At the r²SCAN+rVV10 level, a (0001) slab of hexagonal WMo₃S₈ (P-6m2) (S termination above Mo, S, S, Mo, S, S and Mo and, on the other side, S termination above W) shows a mean surface energy of 0.20 J/m², a cleavage energy of 24.6 meV/Å² and a mean tensile surface stress averaged over directions of 0.0 N/m.

At the DFT-r2SCAN level, a (100) slab of cubic Y₆Pt₁₃Al₄ (Im-3m) (4 Pt termination above Y and, on the other side, Y₄Pt₅ termination above 4 Pt) shows a mean surface energy of 1.63 J/m² and a mean tensile surface stress averaged over directions of 0.8 N/m.

According to DFT-r2SCAN, the (110) surface of Zr6Rh7Al16 (Fm-3m) (ending in 2 Al over 2 Zr and, on the other side, ending in Zr2Rh3Al8 over 2 Al) has a mean surface energy of 1.89 J/m² and a mean tensile surface stress averaged over directions of 2.2 N/m.

At the DFT-r2SCAN level, a (001) slab of tetragonal MgCdSi₂As₄ (I-4) (half a plane of As termination above CdSi and, on the other side, half a plane of As termination above MgSi) shows a mean surface energy of 0.94 J/m², a filled surface states above valence top of 0.29 eV, an empty surface states below conduction bottom of 0.56 eV and a mean tensile surface stress averaged over directions of 1.2 N/m.